With GGA-PBEsol, we obtain for orthorhombic CuAlSTe [I212121] (remark: without LO-TO splitting) an ω_max(Γ) of 384 cm-1.

With r²SCAN, we obtain for NaCl-type MgTe (+1.5% biaxial strain in the (111) plane) an energy relative to the unstrained structure of 3.859 meV per atom and an average in-plane stress (tensile positive) of 1.539 GPa.

With r²SCAN, we obtain for rhombohedral SrSc2HfO6 [R3] a cell volume per atom of 12.9 Å³/atom.

With GGA-PBEsol, we obtain for tetragonal Cu2InGaSe4 [I-42m] a lowest q = 0 optical phonon frequency ν_opt (minus sign if imaginary) of 54.59 cm-1, an average lattice thermal conductivity at 300 K of 7.549 W/m·K, a c-axis lattice thermal conductivity at 300 K of 7.125 W/m·K and a mean phonon thermal conductivity κph at 300 K, excluding phonon-isotope scattering of 7.625 W/m·K.